Calculated properties

Al3 V1 W2 in P4/mmm, #123 by PBEsol (remark: doubtful: the cell is unstable against strain in DFT) => elastic constant C11 154.4 GPa, elastic constant C12 228.5 GPa, elastic constant C13 124.2 GPa, elastic constant C33 367.4 GPa, elastic constant C44 88.84 GPa
In2AlGaN3P in Cm by HSE06 => volume 15.2 Å³/atom
Cl2 F4 Ga1 Tl1 in C2/m, #12 by r2SCAN => volume 16.5 Å³/atom
C1 Ge4 in R3m, #160 by PET-OMat-S (machine-learned potential) => volume 19.0 Å³/atom
CsPdH3 in P63/mmc by MGGAC => calculated band gap 0.00 eV
Al2 In1 Sn1 in Fm-3m, #225 by MS-PBEl => formation energy 0.16 eV/atom
LaAuSn in P63mc, +2% biaxial strain in the (0001) plane by r2SCAN => strain normal to the (0001) plane -2.773 %
Cd1 Ni1 Pb1 Rh1 in F-43m, #216 by HSE06 => density of states within about 0.2 eV of the Fermi level 0.481 states/eV per atom, mean Fermi velocity 7.185 10⁵ m/s